First-principles data

- ScAl2BiO6 in R3: PBEsol0 (remark: doubtful: it includes the strain energy of another functional's geometry) energy relative to the composition-weighted average of Sc3BiO6 and Al3BiO6 in their R3 forms -45.23 meV per atom